DFT results

An O atom (bonded to 1 In and 2 Ga; to 2 In and 1 Ga without the defect; 3.59 Å from the defect) at interstitial H (charge -1; as a hydroxyl; nearest metals Ga at 2.5 Å, Ga at 2.6 Å, Ga at 2.8 Å, Ga at 3.0 Å and Ga at 3.2 Å) in amorphous indium-gallium oxide (1:5 In:Ga) was studied in LAK on r2SCAN geometries (remark: such values missed their lab check; a learned potential made the glass; metals trap two of the electrons, and in HSE06 such forms are almost never as stable as charge +1; includes a lasting rearrangement of the glass), where its ¹⁷O NMR quadrupolar coupling parameter C_Q equals 5.44 MHz.